Compound & Symmetry & Case & measured & Theory & Result \\
\hline
tetragonal AlIr2TiY & I-4m2 & - & - & r2SCAN+SOC & density of states N(E) averaged over approximately EF ± 0.2 eV 0.645 states/eV per atom \\
AuCu3Zn4 & P4/mmm & +4.5% shear strain between [100] and [001] & - & r2SCAN+SOC & density of states N(E) averaged over approximately EF ± 0.2 eV 0.246 states/eV per atom; E(ε) − E(0) 7.363 meV atom⁻¹; τ 3.851 GPa \\
Cr3Si-type RhNb3 & - & under biaxial strain of -1% in the (111) plane & - & MS1 & density of states N(E) averaged over approximately EF ± 0.2 eV 0.685 states/eV per atom; E(ε) − E(0) 3.453 meV atom⁻¹; average in-plane normal stress (+ tensile, − compressive) -3.030 GPa \\
β-MoB2 & R-3m & at 10 GPa & - & DFT-HSE06 & density of states N(E) averaged over approximately EF ± 0.2 eV 0.247 states/eV per atom \\
Zn & Fm-3m & - & Zn (P63/mmc): plasma energy 10 eV & DFT (LDA) & density of states N(E) averaged over approximately EF ± 0.2 eV 0.290 states/eV per atom; Drude ħω_p (rms average over x, y and z) 11.43 eV; bulk resistivity × MFP, directional mean 5.953 10⁻¹⁶ Ω m² \\
cubic InCuAgY & F-43m & - & - & DFT (LDA) & density of states N(E) averaged over approximately EF ± 0.2 eV 0.339 states/eV per atom; mean carrier speed at the Fermi energy 7.161 10⁵ m/s \\
cubic RhIr3 & Pm-3m & - & - & SCAN & density of states N(E) averaged over approximately EF ± 0.2 eV 0.936 states/eV per atom; mean carrier speed at the Fermi energy 6.470 10⁵ m/s \\
orthorhombic TiNbSi2 & Amm2 & - & - & DFT-r2SCAN & density of states N(E) averaged over approximately EF ± 0.2 eV 0.564 states/eV per atom; mean carrier speed at the Fermi energy 3.942 10⁵ m/s; Drude ħω_p (rms average over x, y and z) 4.304 eV; bulk resistivity × MFP, directional mean 12.47 10⁻¹⁶ Ω m² \\
tetragonal NiCuNbTa & P4mm & - & - & OFR2 & density of states N(E) averaged over approximately EF ± 0.2 eV 0.613 states/eV per atom; mean carrier speed at the Fermi energy 3.112 10⁵ m/s \\
Mg2AuAg & Fm-3m & - & - & vdW-DF2 & density of states N(E) averaged over approximately EF ± 0.2 eV 0.299 states/eV per atom; mean carrier speed at the Fermi energy 12.25 10⁵ m/s; Drude ħω_p (rms average over x, y and z) 7.912 eV; bulk resistivity × MFP, directional mean 9.976 10⁻¹⁶ Ω m² \\
monoclinic Sn2Cu2Ba & C2/m & - & - & HSEsol+SOC & density of states N(E) averaged over approximately EF ± 0.2 eV 0.347 states/eV per atom \\
tetragonal BiInScO2 & I4mm & under biaxial strain of -2.4% in the (001) plane & - & vdW-DF & density of states N(E) averaged over approximately EF ± 0.2 eV 0.211 states/eV per atom \\
HfIr & Pmma & - & - & DFT-r2SCAN & density of states N(E) averaged over approximately EF ± 0.2 eV 0.540 states/eV per atom; mean carrier speed at the Fermi energy 5.899 10⁵ m/s \\
hexagonal AlTaZrC & P63mc & - & - & DFT-HSE06 & density of states N(E) averaged over approximately EF ± 0.2 eV 0.263 states/eV per atom \\
trigonal Zn3La2 & P-3m1 & constrained to the Sr2Zn3 lattice & - & DFT-r2SCAN & density of states N(E) averaged over approximately EF ± 0.2 eV 0.939 states/eV per atom; Drude ħω_p (rms average over x, y and z) 3.040 eV; basal-plane Drude plasma energy ħω_p 3.514 eV; bulk resistivity × MFP, directional mean 21.50 10⁻¹⁶ Ω m²; ab-plane ρ × λ 16.74 10⁻¹⁶ Ω m²; ρλ along the c-axis 49.90 10⁻¹⁶ Ω m² \\
CuNbAl2 & P4/mmm & - & - & LAK & density of states N(E) averaged over approximately EF ± 0.2 eV 0.256 states/eV per atom; mean carrier speed at the Fermi energy 6.117 10⁵ m/s \\